{"formula": "low-density a-InGaZnO₄ model with ρ = 4.75 g·cm⁻³", "case": "O atom (neighbours Zn at 1.94 Å (which has 4 O), Zn at 1.95 Å (4 O), Zn at 2.04 Å (4 O), In at 2.23 Å (3 O); 3.5 Å from the defect) at an O vacancy holding one H (charge -1; as H on metal; the missing O was bonded to 1 In, 1 Ga and 1 Zn; nearest metals In at 1.7 Å, Zn at 1.8 Å, Ga at 2.3 Å, In at 3.7 Å and In at 4.2 Å)", "xc": "HSE06 on r²SCAN geometries", "remark": "such values missed their lab check; a learned potential made the glass; metals trap two of the electrons, and in HSE06 such forms are almost never as stable as charge +1", "¹⁷O quadrupole coupling C_Q (eQV_zz/h) [MHz]": -2.18, "ηQ": 0.16}